gas-phase dissociative ionization e⁻ + W(CO)4(py) → W(CO)3(py) + CO⁺ + 2 e⁻, py: pyridine / r²SCAN-D4//ωB97X-D3(BJ) (remark: not checked against measurements) / thermochemical threshold energy at 0 K 15.84 eV
gas-phase ion-pair formation e⁻ + GaCl2(iPr-amd) → GaCl(iPr-amd)⁺ + Cl⁻ + e⁻, iPr-amd: N,N'-diisopropylacetamidinato / ωB97M-V//ωB97X-D3(BJ) (remark: not checked against measurements) / thermochemical threshold energy at 0 K 6.83 eV
gas-phase electron–TaF4(NCO) collision process yielding the TaF3(NCO)⁺ fragment ion, a neutral F atom and 2 free electrons / CCSD(T)//ωB97X-D3(BJ) (remark: not checked against measurements) / thermochemical threshold energy at 0 K 13.11 eV
dissociative electron capture by gaseous Cr(CO)4(NH3) to form the Cr(CO)3(NH3)⁻ anion and neutral CO / PBE0-D3(BJ)//ωB97X-D3(BJ) (remark: not checked against measurements; the double hybrid and the other functionals disagree) / thermochemical threshold energy at 0 K 0.88 eV
gas-phase dissociative ionization e⁻ + Mo(NtBu)F → Mo(NtBu) + F⁺ + 2 e⁻ / CCSD(T)//ωB97X-D3(BJ) (remark: not checked against measurements; some of this molecule's thresholds have a large triples correction; a ground state's spin is unsure; spin-contaminated) / thermochemical threshold energy at 0 K 23.49 eV
the gas-phase dissociative electron attachment e⁻ + ZrCl3(dmae) → ZrCl2(dmae)⁻ + Cl, dmae: 2-dimethylaminoethoxo / B2GP-PLYP-D3(BJ)//ωB97X-D3(BJ) (remark: not checked against measurements) / thermochemical threshold energy at 0 K 4.47 eV
gas-phase ion-pair formation e⁻ + ZnMePh → ZnMe⁺ + Ph⁻ + e⁻ / CCSD(T)//ωB97X-D3(BJ) (remark: not checked against measurements) / thermochemical threshold energy at 0 K 9.88 eV
the gas-phase dissociative ionization e⁻ + InCpMe2 → InCpMe + CH3⁺ + 2 e⁻ / CCSD(T)//ωB97X-D3(BJ) (remark: not checked against measurements) / thermochemical threshold energy at 0 K 12.31 eV
gas-phase ion-pair formation e⁻ + Si(NMe2)3(OMe) → Si(NMe2)2(OMe)⁻ + NMe2⁺ (rearranged) + e⁻ / B2GP-PLYP-D3(BJ)//ωB97X-D3(BJ) (remark: not checked against measurements) / thermochemical threshold energy at 0 K 9.02 eV
gas-phase ion-pair formation e⁻ + InMe2(iPr-amd) → InMe2⁺ + iPr-amd⁻ + e⁻, iPr-amd: N,N'-diisopropylacetamidinato / ωB97M-V//ωB97X-D3(BJ) (remark: not checked against measurements) / thermochemical threshold energy at 0 K 7.69 eV
gas-phase ion-pair formation e⁻ + NbCl4(OiPr) → NbCl3(OiPr)⁺ + Cl⁻ + e⁻ / ωB97M-V//ωB97X-D3(BJ) (remark: not checked against measurements) / thermochemical threshold energy at 0 K 6.45 eV
gas-phase dissociative ionization e⁻ + InCp3 → InCp2⁺ (rearranged) + Cp + 2 e⁻ / B2GP-PLYP-D3(BJ)//ωB97X-D3(BJ) (remark: not checked against measurements) / thermochemical threshold energy at 0 K 8.42 eV
gas-phase dissociative electron attachment e⁻ + BMe2Ph → BMePh⁻ + CH3 / CCSD(T)//ωB97X-D3(BJ) (remark: not checked against measurements; a ground state's spin is unsure) / thermochemical threshold energy at 0 K 3.90 eV
gas-phase dissociative ionization e⁻ + Te(NH2)(OtBu) → Te(OtBu)⁺ + NH2 + 2 e⁻ / B2GP-PLYP-D3(BJ)//ωB97X-D3(BJ) (remark: not checked against measurements) / thermochemical threshold energy at 0 K 10.19 eV
gas-phase dissociative electron attachment e⁻ + SbCl2(OiPr) → SbCl(OiPr)⁻ + Cl / B2GP-PLYP-D3(BJ)//ωB97X-D3(BJ) (remark: not checked against measurements) / thermochemical threshold energy at 0 K 2.05 eV
the gas-phase dissociative ionization e⁻ + Hf(vinyl)(NMe2)3 → Hf(vinyl)(NMe2)2⁺ + NMe2 + 2 e⁻ / PBE0-D3(BJ)//ωB97X-D3(BJ) (remark: not checked against measurements) / thermochemical threshold energy at 0 K 9.43 eV